LDA (VWN) gives PtAg₃ (space group #221) (-1% biaxial strain in the (111) plane) a DOS near EF (about ±0.2 eV) of 0.328 states/eV per atom and an average Fermi velocity of 8.535 10⁵ m/s.
r2SCAN+SOC predicts that HfV₂Si₆ (space group #21) has a DOS near EF (about ±0.2 eV) of 0.282 states/eV per atom.
SCAN+rVV10 gives orthorhombic Ag₃Sn (+2% biaxial strain in the (001) plane) a DOS near EF (about ±0.2 eV) of 0.234 states/eV per atom and a mean biaxial stress (tension positive) of 2.354 GPa.
DFT (LDA) gives ScZrW₄ (space group #216) (-2.25% biaxial strain in the (111) plane, other dimensions held) a DOS near EF (about ±0.2 eV) of 0.645 states/eV per atom.
DFT-PBEsol predicts that BaPtCu (space group P-6m2) has a DOS near EF (about ±0.2 eV) of 0.401 states/eV per atom, an average Fermi velocity of 5.830 10⁵ m/s, an isotropically averaged Drude plasma energy of 3.964 eV, an ab-plane unscreened plasma frequency of 4.455 eV, an ωp ∥ c of 2.731 eV and a direction-averaged ρλ of 19.03 10⁻¹⁶ Ω m².
DFT-PBEsol predicts that ordered PdIn₀.₅Al₀.₅ (space group #225) has a DOS near EF (about ±0.2 eV) of 0.314 states/eV per atom, a Hill shear modulus of 30.80 GPa, a modulus of elasticity (Hill average) of 86.64 GPa, an isotropically averaged Drude plasma energy of 8.050 eV, a direction-averaged ρλ of 8.454 10⁻¹⁶ Ω m² and a total energy with respect to the P4/mmm structure of 66.08 meV/atom.
SCAN+rVV10 predicts that TiP-type ZrAs (+5.4% shear strain between [11-20] and [0001]) has a DOS near EF (about ±0.2 eV) of 0.306 states/eV per atom, an E_strain of 21.68 meV/atom and a shearing stress of 6.334 GPa.
MN15-L predicts that Pd₂CoAu (space group #123) has a DOS near EF (about ±0.2 eV) of 0.749 states/eV per atom, an average Fermi velocity of 3.945 10⁵ m/s, a spin polarisation near the Fermi level of -68.61 % and a highest spin moment of any atom of 2.410 μB.